When (Mg, Si)-codoped w-Al0.67Sc0.33N with Mg on 8.33% and Si on 8.33% of cation sites (zero pressure, one Al24Sc16Si4Mg4N48 SQS) is calculated with r2SCAN (remark: the same calculation in r2SCAN+rVV10 missed its lab check), the electromechanical coupling kt² is 20.8 %.
When Al on Hf's site next to N on O's site in HfO2 [Pca21] (in its lowest form at each charge) is calculated with HSE06 (remark: the supercell may bias an open shell's anisotropy; not checked against measurements), the slope of the formation energy with tensile biaxial strain in the (001) plane (charge -1, Fermi level at the valence band top) is 34 meV/% and the slope of the formation energy with tensile strain under uniaxial stress along [100] (charge -1, Fermi level at the valence band top) is -1 meV/%.